{"compound": "SnPtO4", "space_group": "Cmmm", "system": "(010) surface, 9.9 Å film", "method": "MACE-MPA-0 (machine-learned potential)", "surface energy [J/m2]": 0.78}
{"compound": "(110) tetragonal Co₅Mn₃Ni₂ surface", "space_group": "P4/mmm", "system": "3.4 Å thick film", "method": "BEEF-vdW", "remark": "not the ground state; doubtful: it includes the strain energy of another functional's geometry", "surface energy [J/m2]": 2.00}
{"compound": "TiTa5", "space_group": "P21/m", "system": "(010) surface, 9.2 Å film", "method": "r2SCAN meta-GGA", "surface energy [J/m2]": 2.44}
{"compound": "(100) monoclinic Nb₂Ta₂Ti surface", "space_group": "C2/m", "system": "6.7 Å thick film", "method": "r2SCAN meta-GGA", "surface energy [J/m2]": 2.86}
{"compound": "(100) tetragonal CTiV surface", "space_group": "I4̄m2", "system": "6.2 Å thick film", "method": "DFT (PBEsol)", "surface energy [J/m2]": 2.29}
{"compound": "(100) monoclinic AgF₂Na surface", "space_group": "C2/m", "system": "10.9 Å thick film", "method": "DFT-LDA", "remark": "doubtful: it includes the strain energy of another functional's geometry", "surface energy [J/m2]": 0.31}
{"compound": "marrite (AgAsPbS₃)", "system": "(001)-oriented surface, 3.6 Å thick film", "method": "HISS+SOC", "remark": "doubtful: it includes the strain energy of another functional's geometry", "surface energy [J/m2]": 0.17}
{"compound": "(001) scheelite-type AsO₄Pr surface", "system": "5.7 Å thick film", "method": "PBEsol+U", "remark": "doubtful: it includes the strain energy of another functional's geometry", "surface energy [J/m2]": -0.07}